Computed values

Formula; System; Functional; Remark; Highest occupied state relative to that of the polar Pca2_1 film (anion alignment) [eV]; Conduction band minimum relative to that of the polar Pca21 film (aligned at the anions) [eV]
tetragonal P42/nmc HfO₂ with Gd substituting 12.5% of the cation sites and charge-compensating vacancies on 3.12% of the O sites; ε_xx = ε_yy = -2% referred to the polar phase's (111) plane, this phase's own lowest-energy orientation, one SQS realization, Hf₂₈Gd₄O₆₂; HSE06 on r2SCAN+rVV10 geometries; "not checked against measurements; the tetragonal cell is distorted, and is tetragonal only on average; 4f levels left out"; -0.05; 0.57
vacancy-compensated Gd-doped HfO₂ (monoclinic, P21/c) with 6.25% Gd on cation sites and 1.56% vacancies on O sites; ε_xx = ε_yy = -1% referred to the polar phase's (001) plane, this phase's own lowest-energy orientation, one SQS realization, Hf₃₀Gd₂O₆₃; HSE06 on r2SCAN+rVV10 geometries; "not checked against measurements; 4f levels left out"; -0.07; 0.47
polar o-phase (Pca21) Hf₀.₅Zr₀.₅O₂ containing uncompensated O vacancies at a site concentration of 1.56%; ε_xx = ε_yy = -2% referred to the polar phase's (111) plane, this phase's own lowest-energy orientation, one SQS realization, Hf₁₆Zr₁₆O₆₃; HSE06 on r2SCAN+rVV10 geometries; not checked against measurements; 0.00; 0.00
tetragonal (P42/nmc) ZrO2 with Be on 3.12% of the cation sites and compensating vacancies on 1.56% of the O sites; clamped to the polar phase's (001) plane at 0% biaxial strain, in its own lowest orientation, one quasi-random Zr31BeO63 cell; HSE06 on r2SCAN+rVV10 geometries; not checked against measurements; -0.11; 0.31
Nd-doped antipolar orthorhombic Pbca ZrO₂ with 6.25% Nd on the cation sites and 1.56% charge-compensating O vacancies on the O sites; ε_xx = ε_yy = 0% referred to the polar phase's (111) plane, this phase's own lowest-energy orientation, one SQS realization, Zr₃₀Nd₂O₆₃; HSE06 on r2SCAN+rVV10 geometries; "not checked against measurements; 4f levels left out"; -0.09; 0.07
monoclinic (P21/c) ZrO2 with Ti on 12.5% of the cation sites; clamped to the polar phase's (001) plane at +2% biaxial strain, in its own lowest orientation, one quasi-random Zr28Ti4O64 cell; HSE06 on r2SCAN+rVV10 geometries; not checked against measurements; 0.11; -0.03
tetragonal (P42/nmc) Hf₀.₅Zr₀.₅O₂ co-doped with 6.25 at.% Al and 6.25 at.% Ta (cation basis); ε_xx = ε_yy = -2% referred to the polar phase's (001) plane, this phase's own lowest-energy orientation, one SQS realization, Hf₁₄Zr₁₄Al₂Ta₂O₆₄; HSE06 on r2SCAN+rVV10 geometries; "not checked against measurements; the tetragonal cell is distorted, and is tetragonal only on average"; -0.21; -0.11
Hf₀.₅Zr₀.₅O₂ in space group Pca2₁ (No. 29); ε_xx = ε_yy = +3% referred to the polar phase's (011) plane, this phase's own lowest-energy orientation, one SQS realization, Hf₁₆Zr₁₆O₆₄; HSE06 on r2SCAN+rVV10 geometries; not checked against measurements; 0.00; 0.00